DFT results

Compound	Symmetry	Case	Method	Remark	Result
Au5Sr	P6/mmm, #191	-	r2SCAN + Boltzmann transport	this method missed its lab check	phonon-limited electrical resistivity along a at 373 K 29.2 micro-ohm cm; electron-phonon resistivity at 373 K along [001] 10.5 micro-ohm cm; ρph,avg at 373 K (average over directions) 18.3 micro-ohm cm
silicon	-	Zn_i	HSE06 hybrid DFT	a lower state may be missing; a less sure level; may be too deep; this method missed its lab check	(+1/0) level relative to the valence band maximum 0.72 eV; (+1/0) level's depth below the conduction band minimum 0.42 eV